Formula & Symmetry & System & Functional & Remark & Result \\
\hline
Zr4Co2In5(10-1) surface & P2/m & - & DFT (r2SCAN) & on (10−1), next to Zr & activation barrier E_a for NH3(ads) dissociation calculated with the r2SCAN functional 1.21 eV; energy barrier for dissociating gaseous NH3 on the surface (r²SCAN) 0.45 eV; transition-state energy E_TS for dissociative adsorption of NH3 (r²SCAN) 0.452 eV \\
Ba7In3O2 & Cmmm & (010) surface & DFT (r2SCAN) & on the Ba2O side of (010), N next to Ba, H to Ba and O & activation barrier E_a for NH3(ads) dissociation calculated with the r2SCAN functional 0.27 eV; transition-state energy E_TS for dissociative adsorption of NH3 (r²SCAN) -0.173 eV \\
ordered Ta0.5Nb0.5C(10-14) surface & R-3m & - & DFT (r2SCAN) & on (10−14), N next to Ta, H to C and Ta & activation barrier E_a for NH3(ads) dissociation calculated with the r2SCAN functional 1.17 eV; energy barrier for dissociating gaseous NH3 on the surface (r²SCAN) 0.32 eV; transition-state energy E_TS for dissociative adsorption of NH3 (r²SCAN) 0.318 eV \\
Sc3As2(013) surface & Pnma & - & DFT (r2SCAN) & on (013), N next to Sc, H to As and Sc & activation barrier E_a for NH3(ads) dissociation calculated with the r2SCAN functional 0.64 eV; r2SCAN dissociative adsorption energy of NH3 (adjacent fragments) -1.51 eV; transition-state energy E_TS for dissociative adsorption of NH3 (r²SCAN) -0.592 eV \\
ordered CoGa0.5Al0.5(110) surface & P4/mmm & - & DFT (r2SCAN) & on (110), N next to Al and Co, H to Co & activation barrier E_a for NH3(ads) dissociation calculated with the r2SCAN functional 1.08 eV; energy barrier for dissociating gaseous NH3 on the surface (r²SCAN) 0.40 eV; r2SCAN dissociative adsorption energy of NH3 (adjacent fragments) -0.49 eV; transition-state energy E_TS for dissociative adsorption of NH3 (r²SCAN) 0.4 eV \\
Sc4SeS2(0001) surface & R-3m & - & DFT (r2SCAN) & on (0001), next to Sc & activation barrier E_a for NH3(ads) dissociation calculated with the r2SCAN functional 0.67 eV; transition-state energy E_TS for dissociative adsorption of NH3 (r²SCAN) -0.39 eV; r2SCAN dissociative adsorption energy of NH3 (adjacent fragments) -2.57 eV \\
Tb4HgS2 & R-3m & (0001) surface & DFT (r2SCAN) & on (0001), next to Tb & activation barrier E_a for NH3(ads) dissociation calculated with the r2SCAN functional 0.63 eV; transition-state energy E_TS for dissociative adsorption of NH3 (r²SCAN) -0.335 eV; r2SCAN dissociative adsorption energy of NH3 (adjacent fragments) -3.01 eV \\
LaMnAl11(001) surface & C2/m & - & DFT (r2SCAN) & on the Al side of (001), next to Al & activation barrier E_a for NH3(ads) dissociation calculated with the r2SCAN functional 0.86 eV; r2SCAN dissociative adsorption energy of NH3 (adjacent fragments) -0.96 eV; transition-state energy E_TS for dissociative adsorption of NH3 (r²SCAN) -0.054 eV \\
La5As4Se & Immm & (010) surface & DFT (r2SCAN) & on (010), nearest to As and La & activation barrier E_a for NH3(ads) dissociation calculated with the r2SCAN functional 1.34 eV; energy barrier for dissociating gaseous NH3 on the surface (r²SCAN) 0.51 eV; r2SCAN dissociative adsorption energy of NH3 (adjacent fragments) 0.46 eV; transition-state energy E_TS for dissociative adsorption of NH3 (r²SCAN) 0.509 eV \\
Sc4SiTe3(10-1) surface & P2/c & - & DFT (r2SCAN) & on (10−1), N next to Sc, H to Sc and Si & activation barrier E_a for NH3(ads) dissociation calculated with the r2SCAN functional 1.14 eV; energy barrier for dissociating gaseous NH3 on the surface (r²SCAN) 0.06 eV; r2SCAN dissociative adsorption energy of NH3 (adjacent fragments) -0.58 eV; transition-state energy E_TS for dissociative adsorption of NH3 (r²SCAN) 0.058 eV \\
Ba2CuGa(0001) surface & R3m & - & DFT (r2SCAN) & on (0001), next to Ba & activation barrier E_a for NH3(ads) dissociation calculated with the r2SCAN functional 0.87 eV; energy barrier for dissociating gaseous NH3 on the surface (r²SCAN) 0.39 eV; transition-state energy E_TS for dissociative adsorption of NH3 (r²SCAN) 0.395 eV \\
LaMgGa(11-21) surface & P-62m & - & DFT (r2SCAN) & on the LaGa side of (11−21), next to La & activation barrier E_a for NH3(ads) dissociation calculated with the r2SCAN functional 0.71 eV; transition-state energy E_TS for dissociative adsorption of NH3 (r²SCAN) -0.148 eV \\
Sc2BiSe(11-20) surface & R-3m & - & DFT (r2SCAN) & on (11−20), next to Sc & activation barrier E_a for NH3(ads) dissociation calculated with the r2SCAN functional 0.80 eV; transition-state energy E_TS for dissociative adsorption of NH3 (r²SCAN) -0.453 eV; r2SCAN dissociative adsorption energy of NH3 (adjacent fragments) -2.17 eV \\
LuCoSn & Pnma & (101) surface & DFT (r2SCAN) & on (101), N next to Lu, H to Co and Lu & activation barrier E_a for NH3(ads) dissociation calculated with the r2SCAN functional 0.69 eV; transition-state energy E_TS for dissociative adsorption of NH3 (r²SCAN) -0.511 eV \\
Sc2InSe(10-10) surface & P6_3/mmc & - & DFT (r2SCAN) & on (10−10), next to Sc & activation barrier E_a for NH3(ads) dissociation calculated with the r2SCAN functional 0.98 eV; transition-state energy E_TS for dissociative adsorption of NH3 (r²SCAN) -0.076 eV \\
Fe5Al8 & I-43m & (110) surface & DFT (r2SCAN) & on (110), N next to Al, H to Fe & activation barrier E_a for NH3(ads) dissociation calculated with the r2SCAN functional 1.15 eV; energy barrier for dissociating gaseous NH3 on the surface (r²SCAN) 0.40 eV; r2SCAN dissociative adsorption energy of NH3 (adjacent fragments) -1.23 eV; transition-state energy E_TS for dissociative adsorption of NH3 (r²SCAN) 0.397 eV \\
ZrMoN(001) surface & P4/nmm & - & DFT (r2SCAN) & on (001), nearest to N and Zr & activation barrier E_a for NH3(ads) dissociation calculated with the r2SCAN functional 0.89 eV; energy barrier for dissociating gaseous NH3 on the surface (r²SCAN) 0.15 eV; r2SCAN dissociative adsorption energy of NH3 (adjacent fragments) 0.07 eV; transition-state energy E_TS for dissociative adsorption of NH3 (r²SCAN) 0.149 eV \\
TlDy6S4 & Cmcm & (130) surface & DFT (r2SCAN) & on (130), next to Dy & activation barrier E_a for NH3(ads) dissociation calculated with the r2SCAN functional 0.62 eV; r2SCAN dissociative adsorption energy of NH3 (adjacent fragments) -2.30 eV; transition-state energy E_TS for dissociative adsorption of NH3 (r²SCAN) -0.4 eV \\
Ta3Al(001) surface & Cmcm & - & DFT (r2SCAN) & on (001), next to Ta & activation barrier E_a for NH3(ads) dissociation calculated with the r2SCAN functional 0.68 eV; transition-state energy E_TS for dissociative adsorption of NH3 (r²SCAN) -0.37 eV \\
Sc4ZrN5(010) surface & Immm & - & DFT (r2SCAN) & on (010), N next to Sc, H to N and Sc & activation barrier E_a for NH3(ads) dissociation calculated with the r2SCAN functional 0.60 eV; transition-state energy E_TS for dissociative adsorption of NH3 (r²SCAN) -0.07 eV \\
Th4SbTe3(104) surface & P4/mmm & - & DFT (r2SCAN) & on (104), next to Th & activation barrier E_a for NH3(ads) dissociation calculated with the r2SCAN functional 0.65 eV; r2SCAN dissociative adsorption energy of NH3 (adjacent fragments) -2.70 eV; transition-state energy E_TS for dissociative adsorption of NH3 (r²SCAN) -0.389 eV \\
MnGa4(110) surface & Im-3m & - & DFT (r2SCAN) & on (110), N next to Ga, H to Ga and Mn & activation barrier E_a for NH3(ads) dissociation calculated with the r2SCAN functional 1.14 eV; energy barrier for dissociating gaseous NH3 on the surface (r²SCAN) 0.61 eV; transition-state energy E_TS for dissociative adsorption of NH3 (r²SCAN) 0.607 eV \\
LaZn4Ga3(102) surface & P4/mmm & - & DFT (r2SCAN) & on (102), N next to La, H to Ga and La & activation barrier E_a for NH3(ads) dissociation calculated with the r2SCAN functional 1.30 eV; energy barrier for dissociating gaseous NH3 on the surface (r²SCAN) 0.42 eV; transition-state energy E_TS for dissociative adsorption of NH3 (r²SCAN) 0.42 eV \\
TiNbB3(010) surface & Cmcm & - & DFT (r2SCAN) & on (010), next to Nb & activation barrier E_a for NH3(ads) dissociation calculated with the r2SCAN functional 0.43 eV; r2SCAN dissociative adsorption energy of NH3 (adjacent fragments) -2.60 eV; transition-state energy E_TS for dissociative adsorption of NH3 (r²SCAN) -0.73 eV \\